Computed values

With r2SCAN+U+rVV10, we obtain for rhombohedral Cl₈Mg₃V (R3̄m, No. 166) an electric field gradient V_zz at Mg of 0.24 ×10²¹ V/m², a η_Q(Mg) of 0.12, an absolute value of eQV_zz/h at the magnesium nucleus of 1.16 MHz, a Mg NQR frequency ν_NQR (highest line) of 0.347 MHz, an electric field gradient V_zz at V of 0.186 ×10²¹ V/m² and a η_Q(V) of 0.02.

Calculations on K6Ti2O7 (P21/c) with r2SCAN yield an electric field gradient V_zz at Ti of 3.24 ×10²¹ V/m², a η_Q(Ti) of 0.27, an absolute value of eQV_zz/h at the titanium nucleus of 19.4 MHz and a Ti NQR frequency ν_NQR (highest line) of 4.12 MHz.

Calculations on orthorhombic BiO₄W (Cmcm, No. 63) with r2SCAN+U yield an electric field gradient V_zz at Bi of -36.6 ×10²¹ V/m², a η_Q(Bi) of 0.31, an absolute value of eQV_zz/h at the bismuth nucleus of 373 MHz and a Bi NQR frequency ν_NQR (highest line) of 61.7 MHz.

With r2SCAN, we obtain for tetragonal Mg₂S₄Sn (P4₁22, No. 91) an electric field gradient V_zz at Sn of 1.73 ×10²¹ V/m² and a η_Q(Sn) of 0.82.

With r2SCAN+rVV10, we obtain for monoclinic K₂STe₂Ti (C2/c, No. 15) an electric field gradient V_zz at K of 1.06 ×10²¹ V/m², a η_Q(K) of 0.27, an absolute value of eQV_zz/h at the potassium nucleus of 1.55 MHz, a K NQR frequency ν_NQR (highest line) of 0.785 MHz, an electric field gradient V_zz at Ti of -2.81 ×10²¹ V/m² and a η_Q(Ti) of 0.86.

With r2SCAN+rVV10, we obtain for rhombohedral Bi₂PbSe₄ (R3̄m, No. 166) an electric field gradient V_zz at Pb of -1.35 ×10²¹ V/m², a η_Q(Pb) of 0.00, an electric field gradient V_zz at Bi of 0.81 ×10²¹ V/m², a η_Q(Bi) of 0.00, an absolute value of eQV_zz/h at the bismuth nucleus of 8.26 MHz and a Bi NQR frequency ν_NQR (highest line) of 1.38 MHz.

Calculations on monoclinic CdGa₂O₆Te (C2/c, No. 15) with r2SCAN yield an electric field gradient V_zz at Cd of 7.78 ×10²¹ V/m², a η_Q(Cd) of 0.38, an electric field gradient V_zz at Ga of 5.77 ×10²¹ V/m², a η_Q(Ga) of 0.87, an absolute value of eQV_zz/h at the gallium nucleus of 23.9 MHz and a Ga NQR frequency ν_NQR (highest line) of 13.3 MHz.

Calculations on Na2Tl7 (P-31m) with r2SCAN yield an electric field gradient V_zz at Na of -0.19 ×10²¹ V/m², a η_Q(Na) of 0.00, an absolute value of eQV_zz/h at the sodium nucleus of 0.471 MHz and a Na NQR frequency ν_NQR (highest line) of 0.235 MHz.

Calculations on V3C2P (P63/mmc) with r2SCAN yield an electric field gradient V_zz at C of 0.49 ×10²¹ V/m², a η_Q(C) of 0.00, an electric field gradient V_zz at P of -3.98 ×10²¹ V/m² and a η_Q(P) of 0.00.

Calculations on cubic CI₃LiN₂Sr₂ (Fd3̄m, No. 227) with r2SCAN yield an electric field gradient V_zz at Li of 0.00 ×10²¹ V/m², an electric field gradient V_zz at Sr of -2.89 ×10²¹ V/m², a η_Q(Sr) of 0.00, an absolute value of eQV_zz/h at the strontium nucleus of 21.3 MHz, a Sr NQR frequency ν_NQR (highest line) of 3.56 MHz and an electric field gradient V_zz at C of -4.16 ×10²¹ V/m².

Calculations on monoclinic B₂Ni₂Sm (C2/c, No. 15) with r2SCAN yield an electric field gradient V_zz at Ni of -2.61 ×10²¹ V/m², a η_Q(Ni) of 0.57, an absolute value of eQV_zz/h at the nickel nucleus of 10.2 MHz, a Ni NQR frequency ν_NQR (highest line) of 5.37 MHz, an electric field gradient V_zz at B of 0.82 ×10²¹ V/m² and a η_Q(B) of 0.56.

With r2SCAN, we obtain for tetragonal Co₂La₄Pd (I4̄2d, No. 122) an electric field gradient V_zz at La of -7.72 ×10²¹ V/m², a η_Q(La) of 0.88, an absolute value of eQV_zz/h at the lanthanum nucleus of 38.4 MHz, a La NQR frequency ν_NQR (highest line) of 7.56 MHz, an electric field gradient V_zz at Co of -8.33 ×10²¹ V/m² and a η_Q(Co) of 0.91.

Calculations on BaRh2Zn3 (Cmcm) with r2SCAN yield an electric field gradient V_zz at Ba of -14.6 ×10²¹ V/m², a η_Q(Ba) of 0.56, an absolute value of eQV_zz/h at the barium nucleus of 83.1 MHz, a Ba NQR frequency ν_NQR (highest line) of 43.6 MHz, an electric field gradient V_zz at Rh of -12.4 ×10²¹ V/m² and a η_Q(Rh) of 0.16.

Calculations on Cs3CdBr6 (Cmc21) with r2SCAN+rVV10 yield an electric field gradient V_zz at Cd of 6.75 ×10²¹ V/m² and a η_Q(Cd) of 0.11.

Calculations on cubic CoMn₅S₈ (F4̄3m, No. 216) with r2SCAN yield an electric field gradient V_zz at Co of 0.00 ×10²¹ V/m².

With r2SCAN+rVV10, we obtain for C6H4N2O10Zn (C2/c) an electric field gradient V_zz at Zn of -1.21 ×10²¹ V/m², a η_Q(Zn) of 0.23, an absolute value of eQV_zz/h at the zinc nucleus of 3.56 MHz, a Zn NQR frequency ν_NQR (highest line) of 1.06 MHz, an electric field gradient V_zz at N of -1.93 ×10²¹ V/m² and a η_Q(N) of 0.64.

With r2SCAN+U, we obtain for monoclinic Cu₂F₆Pb (C2/m, No. 12) an electric field gradient V_zz at Pb of 10.6 ×10²¹ V/m², a η_Q(Pb) of 0.71, an electric field gradient V_zz at Cu of -24.6 ×10²¹ V/m², a η_Q(Cu) of 0.01, an absolute value of eQV_zz/h at the copper nucleus of 131 MHz and a Cu NQR frequency ν_NQR (highest line) of 65.6 MHz.

With r2SCAN, we obtain for Y2Fe2CP2 (C2/m) an electric field gradient V_zz at P of 2.91 ×10²¹ V/m² and a η_Q(P) of 0.30.

With r2SCAN, we obtain for tetragonal AgAl₄Ca₂Zn₃ (P4̄m2, No. 115) an electric field gradient V_zz at Ca of 1.01 ×10²¹ V/m², a η_Q(Ca) of 0.27, an absolute value of eQV_zz/h at the calcium nucleus of 0.997 MHz, a Ca NQR frequency ν_NQR (highest line) of 0.212 MHz, an electric field gradient V_zz at Ag of -2.42 ×10²¹ V/m² and a η_Q(Ag) of 0.00.

With r2SCAN, we obtain for orthorhombic Si₃Sr₂Zn₂ (Cmcm, No. 63) an electric field gradient V_zz at Zn of 2.80 ×10²¹ V/m², a η_Q(Zn) of 0.80, an absolute value of eQV_zz/h at the zinc nucleus of 8.27 MHz and a Zn NQR frequency ν_NQR (highest line) of 2.26 MHz.

Calculations on trigonal BiMg₂SbSr (P3m1, No. 156) with r2SCAN+rVV10 yield an electric field gradient V_zz at Sr of -0.40 ×10²¹ V/m², a η_Q(Sr) of 0.00, an absolute value of eQV_zz/h at the strontium nucleus of 2.96 MHz, a Sr NQR frequency ν_NQR (highest line) of 0.493 MHz, an electric field gradient V_zz at Bi of 4.07 ×10²¹ V/m² and a η_Q(Bi) of 0.00.

Calculations on monoclinic AlMg₂Pt₂ (C2/c, No. 15) with r2SCAN yield an electric field gradient V_zz at Mg of 1.38 ×10²¹ V/m², a η_Q(Mg) of 0.89, an absolute value of eQV_zz/h at the magnesium nucleus of 6.64 MHz, a Mg NQR frequency ν_NQR (highest line) of 1.79 MHz, an electric field gradient V_zz at Al of -4.13 ×10²¹ V/m² and a η_Q(Al) of 0.43.

Calculations on C14H18MgO6 (P21/c) with r2SCAN+rVV10 yield an electric field gradient V_zz at Mg of -1.34 ×10²¹ V/m², a η_Q(Mg) of 0.47, an absolute value of eQV_zz/h at the magnesium nucleus of 6.44 MHz and a Mg NQR frequency ν_NQR (highest line) of 1.86 MHz.

Calculations on monoclinic F₂TeV (P2/c, No. 13) with r2SCAN+U+rVV10 yield an electric field gradient V_zz at F of -4.47 ×10²¹ V/m² and a η_Q(F) of 0.42.